With r2SCAN meta-GGA, we obtain for Ba2ThPoO6 (space group R-3, rhombohedral) an electronic dielectric permittivity εel (r2SCAN meta-GGA) of 4.75.
With DFT (PBEsol), we obtain for NaAlGe (space group P4/nmm, tetragonal) a ΔHf of -0.20 eV per atom.
Calculations on CoAl3O6 (space group R3, rhombohedral) with r2SCAN, of the electrons alone, at long wavelengths yield an optical refractive index of 2.036 and a double refraction of 0.003.
Calculations on CuBC4N4 (space group P-43m) with r2SCAN meta-GGA yield an εs of 3.3.
With r2SCAN meta-GGA, we obtain for SrO2 (space group I4/mmm, tetragonal) a calculated band gap of 3.48 eV.
With a fit to the RPA's screening (on r2SCAN's bands), we obtain for Sr3Cd3Sb4 (space group I-43d, cubic) an inverse screening length of 1.18 Å⁻¹.
With r2SCAN+rVV10, averaged at 300 K, we obtain for BiSbOS2 (space group P4/nmm, tetragonal) an avg. mh* of 0.06 m_0.
With r2SCAN meta-GGA, we obtain for Sc2RuZn (space group Fm-3m, cubic) a mass density of 6.19 g/cm3, an energy relative to the most stable decomposition products of 45 meV per atom, an E_coh per atom of 4.47 eV per atom and an electronic density of states at the Fermi level N(EF) of 0.50 per eV per atom.
With HSE06 hybrid DFT, we obtain for LiGa(CN2)2 (space group C222, orthorhombic) a calculated direct gap Eg^dir of 5.32 eV.
Calculations on MoZn9 (space group P-3m1) with a learned potential, Reuss's bound at 300 K, on a structure that the potential relaxed and DFT didn't yield a KR (300 K, MLIP) of 92 GPa.
With r2SCAN+rVV10, we obtain for Cs2Se3S2 (space group Cmc2_1, orthorhombic) an energy relative to the most stable decomposition products of 32 meV per atom.
With DFT-LDA, we obtain for CsZr2Te6 (space group Immm, orthorhombic) a mass density of 6.37 g/cm3 and an electronic density of states at the Fermi level N(EF) of 0.20 per eV per atom.
With r2SCAN+rVV10, we obtain for BaS2 (space group C2/c, monoclinic) a ΔHf of -1.69 eV per atom.
With at 0 K, the Pockels tensor, we obtain for rock-salt CsBr (space group Fm-3m, cubic) a maximum rij^S of 0.00 pm/V, a maximum ratio of clamped n³r to the dielectric constant in the field direction of 0.00 pm/V and a clamped n³r along the optimal direction of 0.0 pm/V.
With r2SCAN meta-GGA, we obtain for TlAu(CN)4 (space group C2/m, monoclinic) an electronic dielectric permittivity εel (r2SCAN meta-GGA) of 2.78.
With r2SCAN meta-GGA, we obtain for CsAgCl3 (space group I4/mmm, tetragonal) a smallest principal value of ħω_p of 1.69 eV, a total solar absorptance of a smooth, flat surface of 60 %, a localised surface plasmon Q factor (−ε1/ε2) for 633 nm light of 0.42, a R at 633 nm of 30 % and a visible light transmittance of a film 10 nm thick of 87 %.
Calculations on PtCu4Zn2 (space group Immm, orthorhombic) with r2SCAN meta-GGA yield a hyperbolic bandwidth of 0.00 eV, a metric chroma (C*) of 8, a CIE L* of 85, a color coordinate a* of 1, a b* of 8 and a smallest principal value of ħω_p of 7.17 eV.
With r2SCAN meta-GGA, we obtain for KSbO3 (space group R-3, rhombohedral) a ΔHf of -1.78 eV per atom.
With r2SCAN meta-GGA, we obtain for LaBiO2S (space group P3m1, trigonal) a mass density of 7.12 g/cm3, an energy relative to the most stable decomposition products of 55 meV per atom and an E_coh per atom of 5.18 eV per atom.
Calculations on La3AcO4F4 (space group R3m, rhombohedral) with r2SCAN meta-GGA yield a mass density of 6.61 g/cm3, an energy relative to the most stable decomposition products of 6 meV per atom and an E_coh per atom of 6.66 eV per atom.
With r2SCAN, of the electrons alone, at long wavelengths, we obtain for Na2MgSiS4 (space group Pc, monoclinic) an optical refractive index of 1.881 and a double refraction of 0.010.
With Boltzmann equation in PET-OMat, on a structure that the potential relaxed and DFT didn't, we obtain for xenotime-type LaPO4 (temperature: 300) a wave-like tunneling fraction of κL at 300 K from the Boltzmann transport equation with a machine learning potential of 3 %, a relative contribution of four-phonon processes to the scattering of heat-carrying modes at 300 K, from the Boltzmann transport equation with a machine-learned potential of 7 % and a phonon mean free path at which the normalized cumulative κL reaches 0.5 (BTE with an MLFF, T = 300 K) of 36.6 nm.
With r2SCAN, for the best-conducting or the mean polarisation, we obtain for Sc2NiPt (space group Fm-3m) an energy ħω_pl of the lowest plasma resonance (highest-conductivity or mean polarisation) of 11.95 eV.
Calculations on NaLi5Sb2 (space group P-4m2) with r2SCAN meta-GGA (remark: without LO-TO splitting) yield an ω_max(Γ) of 365 cm⁻¹.